Within HSE, the Ti<sub>Hf</sub>–Al<sub>Hf</sub> complex in orthorhombic HfO<sub>2</sub> (#29) (charge 0, spin 1/2, about C1 symmetry, nucleus: Al with 6 O at 1.88 to 2.03 Å, part of the defect, 1.88 Å from the atom with the most spin) (remark: a lower, rearranged state exists; the electron may be partly the host's own) is found to have a quadrupole coupling constant C<sub>Q</sub>(²⁷Al) of -5.46 MHz, an asymmetry of the EFG tensor of 0.53, a N↑ − N↓ in the atom's Voronoi cell of -0.010 electrons, a local s-channel spin population (PAW-sphere projection) of -0.004 electrons, a p contribution to the site's PAW-sphere spin magnetisation of -0.005 electrons and a d contribution to the site's PAW-sphere spin magnetisation of -0.001 electrons.

a ferroelectric Pca2_1 Hf<sub>0.5</sub>Zr<sub>0.5</sub>O<sub>2</sub>(111) film sandwiched between Ru(0001) electrodes under short-circuit conditions (6 cation planes thick, ordered alloy, hcp Ru strained to fit the film, abrupt single-domain model, polarization relative to cubic fluorite, Pt replacing the metal in the top electrode's first plane, P pointing toward the top interface) was studied in LDA on r2SCAN+rVV10 geometries (remark: not checked against measurements), where its through-thickness electric field in the film (positive along P, negative against it) equals 1.7 MV/cm.

Within r²SCAN, the rearranged defect that replaces one Cu with Cl in trigonal Cu<sub>2</sub>Al<sub>3</sub> (#164) is found to have an Ω<sub>rel</sub> (supercell size: 180 sites) of 15.0 Å³ and a shortest defect–Al distance of 2.23 Å.

Within r2SCAN-D4//ωB97X-D3(BJ), the gas-phase reaction Rh(C<sub>2</sub>H<sub>4</sub>)(acac) + CH<sub>3</sub>OH → RhH(C<sub>2</sub>H<sub>4</sub>)(CH<sub>3</sub>O)(acac) (acac: acetylacetonate) (remark: the same calculation in ωB97M-V missed its lab check on activation energies) is found to have an enthalpy of activation at 298 K (singlet pathway, from separated reactants) of -32.6 kJ/mol.

An O atom (of a hydroxyl; neighbours Zn at 2.05 Å (which has 5 O), In at 2.16 Å (6 O), In at 2.63 Å (6 O); H at 0.975 Å; 0.97 Å from the defect) at interstitial H (charge +1; as a hydroxyl; nearest metals Zn at 2.4 Å, Ga at 2.5 Å, In at 2.6 Å, In at 2.9 Å and Ga at 3.0 Å) in amorphous In-Ga-Zn oxide (In:Ga:Zn = 3:2:1) (1 eV broadening, energy scale calibrated to ZnO's measured peak) was studied in r2SCAN with half a core hole (remark: such values missed their lab check; a learned potential made the glass), where its oxygen K-edge XAS onset (0.25 Mb cross-section threshold) equals 533.26 eV, its O K-edge XAS intensity-weighted average energy (IWAE, 528–548 eV) equals 539.96 eV, its X-ray absorption peak energy E<sub>p</sub> (O K edge, 1st of 2 peaks) equals 535.5 eV and its energy position of oxygen K-edge XANES peak 2 of 2 equals 540.5 eV.

The recoil ejection of Cl from the surface of clean Mo(100) + 7.6 Cl/nm² (chlorine at the very top of the slab, attached through 2 Cl–Mo bonds, recoiling perpendicularly outward, 0 K, 0.79 nm² cell) was studied in r2SCAN molecular dynamics (remark: this method missed its lab check on differences between elements' cohesive energies), where its critical recoil energy equals 4.52 eV and its threshold recoil energy normalized to the frozen-atom removal energy equals 1.03.

Within HSE06 ΔSCF on r2SCAN+rVV10 geometries, a C atom (bonded to 2 H, N and C; C-N 1.46 Å, C-C 1.53 Å; one of 3 alike) of intact adsorbed Hf(NEtMe)4 on In<sub>2</sub>O<sub>3</sub>(111) (bixbyite, clean surface) (surface concentration Γ = 0.56 nm⁻²) (remark: its lab check passed, but had no case like this) is found to have a C 1s binding energy (referenced to the vacuum level of the adsorbate-free surface, calibrated to one measured line) of 290.83 eV.

Within RPBE at r2SCAN's lattice, the N<sub>i</sub>–N<sub>i</sub> complex in wurtzite AlN (#186) (charge state -1, C1 symmetry) (remark: the defect has a further local mode, which wasn't calculated) is found to have a length of the defect's shortest N-N bond of 1.344 Å.